First-principles data

Task: estimate the HSE06 result for scandium incorporated on the hafnium sublattice paired with scandium incorporated on the hafnium sublattice in Hf1 O4 Zr1 (Pc) (polar orthorhombic phase, Hf and Zr in alternate (001) planes, charge -1, spin 1/2, about C1 symmetry, nucleus: O with 1 Sc at 2.06 Å, 1 Zr at 2.11 Å and 1 Hf at 2.16 Å, 2.63 Å from the atom with the most spin) (remark: this charge is never the stable one).
Answer: principal ¹⁷O hyperfine value (smallest in size) -1.69 MHz, principal ¹⁷O hyperfine value (middle in size) -1.93 MHz, principal ¹⁷O hyperfine value (largest in size) -37.4 MHz and core-polarization part of the isotropic ¹⁷O hyperfine coupling 9.98 MHz